At the PET-OMat-S (machine-learned potential) level, NbTiSi [I4/mmm] shows an E_form of -0.62 eV atom⁻¹.
According to optB86b-vdW, RhCu [Amm2, no. 38] has an atomic volume of 12.9 Å^3/atom.
At the r2SCAN level, NaAlSe2 [C2/c] (-1.6% biaxial strain in the (001) plane) (remark: without LO-TO splitting) shows a highest optical phonon frequency at Γ of 422 cm^-1.
According to r2SCAN, NaSbSe₂ [R3̄m, no. 166] (with the lattice vectors of NaGdSe₂) has a lowest zone-center optical phonon frequency (negative if imaginary) of 33.24 cm^-1.